Q: What does r²SCAN+rVV10 give for a gain peak (mostly the antisymmetric C-H stretch of CH3 bonded to N) in the infrared difference spectrum (after less before, reacting groups only, field normal to the surface, 20 cm-1 line width) of the step O-H* + SiMe2(NMe2)2 → O-SiMe(NMe2)2* + CH4 on a-SiO2 with 4.1 surface OH sites per nm² (simulation cell of 1.5 nm²) (remark: not checked against measurements; one small patch, and a learned potential made the glass; the product may have lower forms)?
A: The infrared intensity per cell of a single line as high as the gain peak is 7.1 km/mol.

Task: estimate the transition-state theory on HSE06-D3(BJ)//r²SCAN+rVV10 with a CCSD(T) cluster correction result for the reaction H* + H* → H2(g) (recombinative desorption) at two bonded surface atoms (Ge-H and Ge-H) on hydrogen-passivated silicon (110) surface (surface supercell of 1.25 nm²) (remark: r2SCAN+rVV10 missed its lab check on barriers; a higher saddle may lie on the way; other bonds change too; the surface rearranged as it relaxed).
Answer: log10 k (k in s⁻¹) at 400 °C -5.9, log10 k (k in s⁻¹) at 600 °C -1.4, log10 k (k in s⁻¹) at 800 °C 1.5 and log10 k (k in s⁻¹) at 1000 °C 3.4

Q: What does rev-vdW-DF2//r²SCAN+rVV10 give for the reaction HfI* + F* + HI(g) → HfI2* + HF(g) at a top Hf atom (originally bonded to 6 F) on HfF4 in amorphous form (cell area 1.39 nm²) (remark: not checked against measurements; one site of one small amorphous model)?
A: The reaction energy of ligand uptake is 0.49 eV.

Task: estimate the DFT (r2SCAN) result for Cu at the coincidence interface of Al(111) with Ti-terminated TiN(111) (substituting for Al 3.6 Å from the interface plane, one solute atom per 0.90 nm², matched at 13:12 surface cells, rotated by 16.1°, TiN strained by -1.7% and -1.7%) (remark: not checked against measurements; an idealized interface, with no sites tried inside the TiN).
Answer: segregation energy from substitutional solution in bulk aluminum (negative when the solute is bound) -0.18 eV

Task: estimate the DFT-PBEsol result for SrAg4Sb2 (R-3m) (r2SCAN structure).
Answer: mean Fermi velocity v_F 6.55 ×10⁵ m/s

Task: estimate the rev-vdW-DF2 result for the band of the Mo-O stretch of O bonded to Hf and Mo (the higher in wavenumber of 2 such; one mode per cell) at the reacting site after the step MoO2Cl2 → MoO2Cl* + Cl* on bare monoclinic HfO2(-111) (1.3 nm² cell) (remark: not checked against measurements; the product may have lower forms).
Answer: infrared intensity I_⊥ (per cell, field perpendicular to the surface plane) 8.1 km/mol

Q: What does HSE06 ΔSCF on r²SCAN+rVV10 geometries give for a C atom (in CH4GaO; bonded to 3 H and Ga) of the adsorbed product of the step O-GaMe2* + H2O → O-GaMe(OH)* + CH4 (earlier: GaMe3 binds at O-H and loses Me as CH4) on amorphous InGaZnO4 surface with OH at an areal density of 6.9 nm⁻² (coverage = 0.86/nm2) (remark: its lab check passed, but had no case like this; one small patch, and a learned potential made the glass; the surface is metastable, as it has a lower form; the product may have lower forms)?
A: The binding energy E_b of the carbon 1s level with respect to the vacuum level of the surface without adsorbates (calibrated to one measured line) is 289.52 eV.

Q: What does ωB97M-V//ωB97X-D3(BJ) give for the gas-phase dissociation GaMe2(NCO)⁺ → GaMe2⁺ + NCO (remark: not checked against measurements)?
A: The reaction energy for dissociation at 0 K is 1.15 eV.

Q: What does transition-state theory on r²SCAN+rVV10 give for the reaction Si-N + H2 → Si-H + H-N of one molecule with one Si-N bond in amorphous Si2N2O network (single representative site, d(Si–N) = 1.73 Å, attacked Si coordination: 1 O + 3 N, leaving N coordination: 3 Si, ∠Si–N–Si = 86° and 119° to the breaking bond) (remark: not checked against measurements; a learned potential made the glass; other bonds change too; the highest of 3 saddles; rough, as the saddle's unstable mode wasn't resolved; the attacked bond doesn't fully break; no tunnelling or back reaction)?
A: The log10 of the pre-exponential factor in s⁻¹ at 25 °C, including the zero-point contribution is 11.0, the common logarithm of the rate constant in s⁻¹ at T = 400 °C, given a molecule neighboring the bond is -2.4, the log10(r/s⁻¹) for the per-bond rate r at 400 °C and an equilibrium gas pressure of 1 bar is -16.2, the log10 of the pre-exponential factor in s⁻¹ at 400 °C, including the zero-point contribution is 11.7, the common logarithm of the rate constant in s⁻¹ at T = 900 °C, given a molecule neighboring the bond is 3.7 and the log10(r/s⁻¹) for the per-bond rate r at 900 °C and an equilibrium gas pressure of 1 bar is -6.7.

Q: What does r²SCAN+rVV10 on rescaled rev-vdW-DF2 geometries give for a single Ru-for-Sc substitution in the terminating Sc plane of ScSi(010) (axes c < a < b) (remark: the same calculation in rev-vdW-DF2 missed its lab check on pure metals; reference state: run without spin, though it may be magnetic)?
A: The impurity segregation energy, E(this site) − E(same site type 4.8 Å deep) is -0.50 eV.

Task: estimate the HSE06//r²SCAN+rVV10 result for the removal of one surface atom as SiF2(g) on Si(110):H (one H per top Si atom) after 2.4 nm⁻² of the H is displaced by F (cell area 1.25 nm²) (remark: not checked against measurements; an upper bound).
Answer: lowest removal energy found among the sites, with any ligands supplied by the surface 4.49 eV

Task: estimate the transition-state theory on optB88-vdW//r²SCAN+rVV10 result for the reaction HfCl4 → HfCl4* (between the inhibitors) at a full inhibitor layer of acetylacetone (enol) (bound by Hacac → C5H7O2* + ½ H2; 3.4 per nm²), less one molecule per cell, on TiN(100) (clean surface) (1.78 nm² supercell, gas pressure 10 Pa) (remark: not checked against measurements; from a constrained structure, not a true saddle; the top may be a constrained point on the way into the layer; with estimated vibrations).
Answer: log10(r_net / s⁻¹) per site at 150 °C, competing reactions neglected 4.2, log10(r_net / s⁻¹) per site at 250 °C, competing reactions neglected 4.1 and log10(r_net / s⁻¹) per site at 350 °C, competing reactions neglected 2.4

Task: estimate the ωB97M-V//r²SCAN+rVV10 result for the reaction N-H* + Hf(NMe2)4 → N-Hf(NMe2)3* + HNMe2 (Hf(NMe2)4 = tetrakis(dimethylamido)hafnium) at a full inhibitor layer of butanoic acid (bound by nPrCOOH + NH2* → C4H7O2* + NH3; 4.3 per nm²), less one molecule per cell, on amorphous Si3N4 with surface densities of 4.3 NH2 and 4.3 NH per nm² (supercell area of 1.16 nm²) (remark: not checked against measurements; an unconfirmed saddle; its edge-sharing tetrahedra may be unusually reactive; one patch of a glass that a learned potential made; the slab has a lower form).
Answer: transition-state energy relative to the separated reactants 0.95 eV, activation barrier from the adsorbed state 1.78 eV and inhibitor-induced shift in transition-state energy (inhibited minus uninhibited surface, each at its best site) 1.94 eV

Task: estimate the BEEF-vdW + harmonic transition-state theory on rescaled rev-vdW-DF2 geometries and vibrations result for outward migration of atomic sulfur at the aluminum-terminated (100) surface of RuAl (sulfur at 1.4 atoms per nm², moving from its lowest energy minimum at depths of 2.15 to 4.3 Å to its lowest at depths up to 2.15 Å) (remark: not checked against measurements; the saddle leads to a state with a displaced host atom).
Answer: log₁₀[k(200 °C)/s⁻¹] 6.0, log₁₀[k(300 °C)/s⁻¹] 7.2 and log₁₀[k(400 °C)/s⁻¹] 8.1

Q: What does a collision-limit estimate on r²SCAN-D4//PBE0-D3(BJ) give for the gas-phase reaction Ru(C2Me2)(CO)4 → Ru(CO)4 + butyne (C2Me2: 2-butyne, butyne: 2-butyne) (remark: not checked against measurements)?
A: The common logarithm of an upper bound on the high-pressure-limit rate constant in s⁻¹ at 200 °C is 6.5, the common logarithm of an upper bound on the high-pressure-limit rate constant in s⁻¹ at 300 °C is 8.6 and the common logarithm of an upper bound on the high-pressure-limit rate constant in s⁻¹ at 400 °C is 10.1.

Task: estimate the r²SCAN+rVV10//rev-vdW-DF2 result for an adlayer of NH3 on Ru(0001) (1.02 nm² cell).
Answer: E_ads per adsorbate at 1.0 nm⁻² (average, negative = bound) -1.30 eV, E_ads per adsorbate at 2.0 nm⁻² (average, negative = bound) -1.22 eV, E_ads per adsorbate at 2.9 nm⁻² (average, negative = bound) -1.15 eV, E_ads per adsorbate at 3.9 nm⁻² (average, negative = bound) -1.09 eV, E_ads per adsorbate at 4.9 nm⁻² (average, negative = bound) -0.97 eV and E_ads per adsorbate at 5.9 nm⁻² (average, negative = bound) -0.88 eV

Task: estimate the HSE06 on r²SCAN geometries result for an O atom (bonded to 1 In and 2 Ga at 1.85 to 2.05 Å) in amorphous In-Ga-Zn-O (In:Ga:Zn = 2:2:1) (non-defective cell, melt-quench realization 4) (remark: such values missed their lab check; a learned potential made the glass).
Answer: ¹⁷O C_Q 7.14 MHz

Task: estimate the ωB97M-V/SMD//B3LYP-D4 result for the aqueous cleavage of the Ge-S bond of Ge(OH)3-SGeH3 (a cluster model of sulfur-passivated germanium) by H2O2 (keeping its O-O bond) (microsolvated by 3 extra waters, 1 mol/L etchant, associative route) (remark: this method missed its lab check; the change with temperature is unreliable).
Answer: activation free energy at 80 °C (largest rise from the reactants or any earlier minimum) 117.0 kJ/mol and base-10 logarithm of the per-bond Eyring rate in s⁻¹ at 80 °C and an etchant concentration of 1 mol L⁻¹ -4.4

Q: What does DFT-PBEsol give for La2Pd2In (P4/mbm) (r2SCAN structure)?
A: The mean Fermi velocity v_F is 4.08 ×10⁵ m/s.

Q: What does r²SCAN+rVV10 give for ZrO2:Si (6.25 cat%) in the monoclinic P21/c phase (in-plane lattice fixed to the polar phase's (001) plane at -1% biaxial strain, most stable orientation of this phase, one Zr30Si2O64 special quasirandom structure) (remark: not checked against measurements; the monoclinic phase is strongly distorted)?
A: The energy above the polar Pca2_1 film is -15.9 meV per formula unit.

Q: What does ωB97X-D3(BJ) give for gaseous CaF2⁺ (doublet, cation of: calcium difluoride)?
A: The ω_harm (mode 1 of 3, numbered by increasing wavenumber) is 314 cm^-1, the ω_harm (mode 2 of 3, numbered by increasing wavenumber) is 380 cm^-1 and the ω_harm (mode 3 of 3, numbered by increasing wavenumber) is 560 cm^-1.

Task: estimate the DFT (r2SCAN) result for a Zn atom (bonded to 5 O; 3.75 Å from the defect) at interstitial H (charge -1; as a hydroxyl; nearest metals Zn at 2.4 Å, Zn at 2.5 Å, Ga at 2.5 Å, Ga at 2.8 Å and In at 3.2 Å) in amorphous In-Ga-Zn-O (In:Ga:Zn = 1:1:4) (remark: not checked against measurements; a learned potential made the glass; it may ionize in a larger cell; metals trap two of the electrons, and in HSE06 such forms are almost never as stable as charge +1; includes a lasting rearrangement of the glass; without the cell's charged background, about 0.2 eV higher per unit of positive charge; with the core hole its sign may differ).
Answer: initial-state Zn 1s core-level shift (CLS) from the mean Zn binding energy in the defect-free film -0.34 eV and initial-state ΔBE(Zn 1s) vs. the same atom without the defect 0.24 eV

Task: estimate the hybrid DFT (HSE06) result for a Hf atom (bonded to 6 O at 2.01 to 2.20 Å; 5.8 Å into the amorphous HfO2 from the interface) in a stack of HfO2/In-terminated InP(001) (remark: one small model of the interface).
Answer: ground-state intrinsic atomic orbital charge q_IAO of Hf 1.60 e

Task: estimate the r²SCAN + a Boltzmann size-effect model result for cubic Ga2RuLi (Fm-3m) ((001) single crystal, transport along [110], fully diffuse surface scattering (p = 0)) (remark: not checked against measurements; its bulk resistivity comes from a calculation that missed its lab check).
Answer: electrical resistivity as a 5 nm thin film at 295 K 32.9 μΩ cm, electrical resistivity as a 10 nm thin film at 295 K 27.9 μΩ cm and electrical resistivity as a 20 nm thin film at 295 K 25.4 μΩ cm

Task: estimate the PBEsol + a wind-force scattering model result for the exchange of a solute Ta atom with a neighboring Cu vacancy in cubic Cu (Fm-3m) (jump vector (0, 0.5, 0.5) in fractional coordinates, jump length 2.53 Å) (remark: the same calculation in r2SCAN missed its lab check; may depend on the cell's size).
Answer: electron-wind coefficient K = Z*_wind ρ for current along the jump (negative for a push along the electron flow) -579 μΩ cm

Task: estimate the DFT (r2SCAN) result for wurtzite AlN co-doped with Be (8.33% of cation sites) and Hf (8.33% of cation sites) (fully relaxed Al40Be4Hf4N48 supercell, one special quasi-random structure).
Answer: ε_⊥^S (static, E ⊥ c) 8.76 and static relative permittivity ε_r along c at constant strain 14.42

Q: What does r²SCAN-D4//ωB97X-D3(BJ) give for gaseous OsOF2⁺ (doublet, cation of: difluorooxoosmium)?
A: The quartet-state electronic energy with respect to the doublet state is 0.42 eV.

Task: estimate the scalar-relativistic LDA result for the isolated neutral Si–Ir diatomic system (lowest electronic state found, relative to the separated-atom limit) (remark: not checked against measurements).
Answer: pair interaction energy at an interatomic distance of 0.25 Å 10021.5 eV, pair interaction energy at an interatomic distance of 0.3 Å 6397.8 eV, pair interaction energy at an interatomic distance of 0.35 Å 4292.0 eV, pair interaction energy at an interatomic distance of 0.4 Å 2984.5 eV, pair interaction energy at an interatomic distance of 0.45 Å 2117.9 eV and pair interaction energy at an interatomic distance of 0.5 Å 1526.9 eV

Q: What does PBE0-D3(BJ)//ωB97X-D3(BJ) give for gaseous GaMe2(CF3) (name: dimethyl(trifluoromethyl)gallium) (remark: not checked against measurements)?
A: The adiabatic ionization energy is 8.80 eV, the electron affinity E(optimized neutral) − E(optimized anion) is 0.59 eV and the vertical electron detachment energy of the anion is 1.55 eV.

Q: What does PBEsol + Boltzmann transport give for tetragonal Al2Mg (I41/amd) (remark: the same calculation in r2SCAN missed its lab check)?
A: The phonon-limited electrical resistivity along a at 295 K is 5.43 μΩ cm, the electrical resistivity due to phonon scattering at 295 K, current along c is 6.24 μΩ cm and the phonon-limited electrical resistivity at 295 K, averaged over directions is 5.68 μΩ cm.

Task: estimate the DFT (r2SCAN) result for Gd-doped monoclinic Hf0.5Zr0.5O2 (P21/c) with Gd on 12.5% of cation sites and charge-compensating vacancies on 3.12% of O sites (in-plane lattice fixed to the polar phase's (001) plane at -2% biaxial strain, most stable orientation of this phase, one Hf14Zr14Gd4O62 special quasirandom structure) (remark: not checked against measurements).
Answer: pseudocubic lattice parameter, shortest axis 4.996 Å, second-longest pseudocubic lattice parameter 5.179 Å and largest pseudocubic lattice parameter 5.425 Å

Task: estimate the RPBE + transition-state theory with r²SCAN vibrations result for Al2La (Fd-3m) (stoichiometric crystal) (remark: the same calculation in r2SCAN missed its lab check on diffusion in compounds; a lower path may exist).
Answer: local Arrhenius slope at 300 °C, as an activation energy, of the net-transport (not tracer) diffusivity of La 1.81 eV, log10 of the mass-transport (non-tracer) diffusion coefficient of La in cm²/s at 100 °C -27.4, log10 of the mass-transport (non-tracer) diffusion coefficient of La in cm²/s at 300 °C -18.8 and log10 of the mass-transport (non-tracer) diffusion coefficient of La in cm²/s at 400 °C -16.5